Calculations on a surface Al atom (bonded to 9 Al, and to Ga of the adsorbate; 0.1 Å above the adsorbate-free surface's top heavy atom; one of 3 alike) beside reacted GaEt3 (split into C4H10Ga (on Al) and C2H5 (on Al)) on Al(111) (clean surface) (surface coverage 0.91 nm⁻²) with PBEsol ΔSCF on r2SCAN+rVV10 geometries (remark: its lab check passed, but had no case like this; other products may be lower) yield an Al 2p3/2 binding energy (referenced to the Fermi level, calibrated to one measured line) of 72.63 eV and an Al 2p3/2 core-level shift with respect to the substrate line of -0.02 eV.